First-principles data

## zinc-blende ZnS (F-43m), Sn on Zn's site, charge +2, atom: Sn with 4 S at 2.42 Å, part of the defect
HSE06 ΔSCF on r2SCAN geometries results
remark: such values missed their lab check, which had only other elements
core-level Sn 3d binding-energy shift (relative to Sn on Zn's site at charge 0): 2.40 eV